Computed values

| compound | functional | remark | result |
|---|---|---|---|
| Ni(111) contact to 1L-MoSSe (Se side down) | r²SCAN+rVV10 with HSE06 band edges | this method failed a lab check: a barrier's change between two contacts, against spectra | electron barrier height 0.926 eV; hole barrier height 1.02 eV |
| RuO2(101) (P4_2/mnm) on a GeO2(101) (P4_2/mnm) substrate | r²SCAN+rVV10 with HSE06 band edges | this method failed a lab check: a barrier's change between two metals on one substrate | electron barrier height 1.82 eV; hole barrier height 1.93 eV |
| Cu2GeTe3(010) (Imm2) on a La2Pd2O5(100) (P4_2/m) substrate | r²SCAN+rVV10 with HSE06 band edges | this method failed a lab check: a barrier's change between two metals on one substrate | electron barrier height 1.21 eV; hole barrier height 1.65 eV |
| Ti(0001) (P6_3/mmc) on a DyCl3(010) (Cmcm) substrate, fit 2 | r²SCAN+rVV10 with HSE06 band edges | this method failed a lab check: a barrier's change between two metals on one substrate; 4f levels left out | electron barrier height 0.196 eV; hole barrier height 4.59 eV |
| Fm-3m ErAs(100) on Fm-3m CaSe(100) | r²SCAN+rVV10 with HSE06 band edges | this method failed a lab check: a barrier's change between two metals on one substrate; 4f levels left out | electron barrier height 1.05 eV; hole barrier height 1.79 eV |
| VTe2 contact to 1L-α-In2Se3 (octahedral In down) | r²SCAN+rVV10 with HSE06 band edges | this method failed a lab check: a barrier's change between two contacts, against spectra | electron barrier height -0.135 eV; hole barrier height 1.67 eV |
| DyH2(110) (Fm-3m) on an InGa3N4(010) (Cm) [wurtzite (11-20)] substrate | r²SCAN+rVV10 with HSE06 band edges | this method failed a lab check: a barrier's change between two metals on one substrate; 4f levels left out | electron barrier height 0.0338 eV; hole barrier height 2.15 eV |
| Pm-3m HoTl(110) on Pn-3m Cu2O(110) | r²SCAN+rVV10 with HSE06 band edges | this method failed a lab check: a barrier's change between two metals on one substrate; 4f levels left out | electron barrier height 0.774 eV; hole barrier height 1.18 eV |
| Fe3Al(111) (Fm-3m) on a PtS2(0001) (P-3m1) substrate | r²SCAN+rVV10 with HSE06 band edges | this method failed a lab check: a barrier's change between two metals on one substrate | electron barrier height 0.946 eV; hole barrier height 0.254 eV |
| C2/m TaSb2(001) on R-3m RbNdS2(0001) | r²SCAN+rVV10 with HSE06 band edges | this method failed a lab check: a barrier's change between two metals on one substrate; 4f levels left out | electron barrier height 2.79 eV; hole barrier height 0.289 eV |
| I4/mmm TiAl3(112) on Ia-3 Gd2O3(110) | r²SCAN+rVV10 with HSE06 band edges | this method failed a lab check: a barrier's change between two metals on one substrate; 4f levels left out | electron barrier height 1.72 eV; hole barrier height 3.67 eV |
| TaSi2 contact on CdS(10-10) | r²SCAN with HSE06 band edges | this method failed a lab check: a barrier's change between two contacts on one III–V crystal; this method failed a lab check: a barrier's change between two nitrides or other such compounds on Si or Ge | electron barrier height 0.112 eV; hole barrier height 2.05 eV |
| P4/mmm NbIr(101) on P63/mmc InGaO3(0001) | r²SCAN+rVV10 with HSE06 band edges | this method failed a lab check: a barrier's change between two metals on one substrate | electron barrier height -0.326 eV; hole barrier height 3.62 eV |
| In(101) on YVO4(100) (zircon structure) | r²SCAN+rVV10 with HSE06 band edges | - | electron barrier height 0.260 eV |
| Pm-3m PrHg(100) on Fm-3m LiF(100) | r²SCAN+rVV10 with HSE06 band edges | this method failed a lab check: a barrier's change between two metals on one substrate; 4f levels left out | electron barrier height 3.58 eV; hole barrier height 8.27 eV |
| a-Al0.7In0.3O1.5 gate dielectric on GaN | r²SCAN with hybrid band edges | a learned potential made the glass; this method failed a lab check: barrier for electrons | conduction band discontinuity (barrier for electrons) 0.450 eV |